First-principles data

At the r2SCAN meta-GGA level, In2Sr3Ge3O12 (Ia-3d, cubic) (T = 600 K) shows a cutoff frequency for 50% of the phonon heat transport of 45 cm^-1 and a cutoff frequency for 90% of the phonon heat transport of 155 cm^-1. At the r²SCAN+rVV10 level, CsYZnSe3 (cesium yttrium zinc selenide) (Cmcm, orthorhombic) (T = 600 K) shows a cutoff frequency for 50% of the phonon heat transport of 45 cm^-1 and a cutoff frequency for 90% of the phonon heat transport of 137 cm^-1. According to r2SCAN meta-GGA, Gd4Zr3O12 (gadolinium zirconium oxide) (P-1, triclinic) (T = 300 K) has a cutoff frequency for 50% of the phonon heat transport of 55 cm^-1 and a cutoff frequency for 90% of the phonon heat transport of 146 cm^-1. According to r2SCAN meta-GGA, Mn5Si3-type Zr5Si3 (T = 600 K) has a cutoff frequency for 50% of the phonon heat transport of 75 cm^-1 and a cutoff frequency for 90% of the phonon heat transport of 209 cm^-1.